First-principles data

crystal  symmetry  case  functional  substitutional energy [eV]
Ca3PdZn8  C2/m  Na substituting for Ca (16-fold site), 1 in 9  HSE06  0.71
MoNb2Hf  P4/mmm  Cr atom occupying a Nb lattice site, 1/16 substitution  GGA-PBEsol  0.60